| compound | symmetry | functional | result |
|---|---|---|---|
| C₈H₄Br₂O₂ | C2/c | r²SCAN + SOC | valence-band spin splitting 0.00 meV; valence-band spin-splitting constant 0.00 eV Å; conduction-band spin splitting 0.00 meV; conduction-band spin-splitting coefficient α 0.00 eV Å |
| SiP₂S₆ | R3 | r²SCAN + SOC | valence-band spin splitting 6 meV; conduction-band spin splitting 0.00 meV |
| Rb₂Pb₃Br₈ | C2/m | r²SCAN + SOC | valence-band spin splitting 0.00 meV; valence-band spin-splitting constant 0.00 eV Å; conduction-band spin splitting 0.00 meV; conduction-band spin-splitting coefficient α 0.00 eV Å |
| BaLaO₂Cl | P4mm | r²SCAN + SOC | valence-band spin splitting 0.00 meV; conduction-band spin splitting 0.00 meV |
| lanthanum indate | P6₃cm | r²SCAN + SOC | valence-band spin splitting 0.00 meV; conduction-band spin splitting 0.00 meV |
| Na₃Sc(BO₃)₂ | P2₁/c | r²SCAN + SOC | valence-band spin splitting 0.00 meV; valence-band spin-splitting constant 0.00 eV Å; conduction-band spin splitting 0.00 meV; conduction-band spin-splitting coefficient α 0.00 eV Å |
| BaAu2Te2 | I41/amd | r²SCAN + SOC | valence-band spin splitting 0.00 meV; valence-band spin-splitting constant 0.00 eV Å; conduction-band spin splitting 0.00 meV; conduction-band spin-splitting coefficient α 0.00 eV Å |
| Cs2SnAs2Se9 | P21 | r²SCAN + SOC | valence-band spin splitting 0.00 meV; conduction-band spin splitting 0.00 meV |
| C₇H₁₂N₆ | P1̄ | r²SCAN + SOC | valence-band spin splitting 0.00 meV; valence-band spin-splitting constant 0.00 eV Å; conduction-band spin splitting 0.00 meV; conduction-band spin-splitting coefficient α 0.00 eV Å |
| Na₄SrBr₆ | Cmcm | r²SCAN + SOC | valence-band spin splitting 0.00 meV; valence-band spin-splitting constant 0.00 eV Å; conduction-band spin splitting 0.00 meV; conduction-band spin-splitting coefficient α 0.00 eV Å |
| potassium hexafluorohafnate | C2/c | r²SCAN + SOC | valence-band spin splitting 0.00 meV; valence-band spin-splitting constant 0.00 eV Å; conduction-band spin splitting 0.00 meV; conduction-band spin-splitting coefficient α 0.00 eV Å |
| BaMo2O4(PO4)2 | P21/c | r²SCAN + SOC | valence-band spin splitting 0.00 meV; valence-band spin-splitting constant 0.00 eV Å; conduction-band spin splitting 0.00 meV; conduction-band spin-splitting coefficient α 0.00 eV Å |
| C₁₄H₁₂FNO₂ | Pc | r²SCAN + SOC | valence-band spin splitting 0.00 meV; conduction-band spin splitting 0.00 meV |
| platinum diselenide | R3̄m | r²SCAN + SOC | valence-band spin splitting 0.00 meV; valence-band spin-splitting constant 0.00 eV Å; conduction-band spin splitting 0.00 meV; conduction-band spin-splitting coefficient α 0.00 eV Å |
| IrSiS | P2₁/c | r²SCAN + SOC | valence-band spin splitting 0.00 meV; valence-band spin-splitting constant 0.00 eV Å; conduction-band spin splitting 0.00 meV; conduction-band spin-splitting coefficient α 0.00 eV Å |
| AsSeI | P2₁/c | r²SCAN + SOC | valence-band spin splitting 0.00 meV; valence-band spin-splitting constant 0.00 eV Å; conduction-band spin splitting 0.00 meV; conduction-band spin-splitting coefficient α 0.00 eV Å |
| Cs₂K₂CdAs₂ | R3̄m | r²SCAN + SOC | valence-band spin splitting 0.00 meV; valence-band spin-splitting constant 0.00 eV Å; conduction-band spin splitting 0.00 meV; conduction-band spin-splitting coefficient α 0.00 eV Å |
| C4H18N2O9P2 | P-1 | r²SCAN + SOC | valence-band spin splitting 0.00 meV; valence-band spin-splitting constant 0.00 eV Å; conduction-band spin splitting 0.00 meV; conduction-band spin-splitting coefficient α 0.00 eV Å |
| MgGeTe₂ | R3̄m | r²SCAN + SOC | valence-band spin splitting 0.00 meV; valence-band spin-splitting constant 0.00 eV Å; conduction-band spin splitting 0.00 meV; conduction-band spin-splitting coefficient α 0.00 eV Å |
| Na₃Tl₃SnO₈ | R3̄m | r²SCAN + SOC | valence-band spin splitting 0.00 meV; valence-band spin-splitting constant 0.00 eV Å; conduction-band spin splitting 0.00 meV; conduction-band spin-splitting coefficient α 0.00 eV Å |
| Ba3PtAl10O20 | C2/m | r²SCAN + SOC | valence-band spin splitting 0.00 meV; valence-band spin-splitting constant 0.00 eV Å; conduction-band spin splitting 0.00 meV; conduction-band spin-splitting coefficient α 0.00 eV Å |
| Ba₂AcNbO₆ | R3̄ | r²SCAN + SOC | valence-band spin splitting 0.00 meV; valence-band spin-splitting constant 0.00 eV Å; conduction-band spin splitting 0.00 meV; conduction-band spin-splitting coefficient α 0.00 eV Å |
| RbTlS₅ | Cm | r²SCAN + SOC | valence-band spin splitting 41 meV; conduction-band spin splitting 130 meV; conduction-band spin-splitting coefficient α 0.41 eV Å |
| Na2Ni(CN)4·3H2O | P-1 | r²SCAN + SOC | valence-band spin splitting 0.00 meV; valence-band spin-splitting constant 0.00 eV Å; conduction-band spin splitting 0.00 meV; conduction-band spin-splitting coefficient α 0.00 eV Å |
| Sn2(SO4)F2·H2O | P21/c | r²SCAN + SOC | valence-band spin splitting 0.00 meV; valence-band spin-splitting constant 0.00 eV Å; conduction-band spin splitting 0.00 meV; conduction-band spin-splitting coefficient α 0.00 eV Å |
| CsGaHP₃O₁₀ | P2/c | r²SCAN + SOC | valence-band spin splitting 0.00 meV; valence-band spin-splitting constant 0.00 eV Å; conduction-band spin splitting 0.00 meV; conduction-band spin-splitting coefficient α 0.00 eV Å |
| barium aluminum niobate | R3̄m | r²SCAN + SOC | valence-band spin splitting 0.00 meV; valence-band spin-splitting constant 0.00 eV Å; conduction-band spin splitting 0.00 meV; conduction-band spin-splitting coefficient α 0.00 eV Å |
| Tl2GeSe3 | P-1 | r²SCAN + SOC | valence-band spin splitting 0.00 meV; valence-band spin-splitting constant 0.00 eV Å; conduction-band spin splitting 0.00 meV; conduction-band spin-splitting coefficient α 0.00 eV Å |
| MgCdSe₂ | Pmn2₁ | r²SCAN + SOC | valence-band spin splitting 0.00 meV; conduction-band spin splitting 0.00 meV; conduction-band spin-splitting coefficient α 0.05 eV Å |
| RbAs4F13 | I-4 | r²SCAN + SOC | valence-band spin splitting 0.00 meV; conduction-band spin splitting 0.00 meV |
| Pa2N3H | C2/m | r²SCAN + SOC | valence-band spin splitting 0.00 meV; valence-band spin-splitting constant 0.00 eV Å; conduction-band spin splitting 0.00 meV; conduction-band spin-splitting coefficient α 0.00 eV Å |
| HZO | I4₁md | r²SCAN + SOC | valence-band spin splitting 0.00 meV; conduction-band spin splitting 0.00 meV |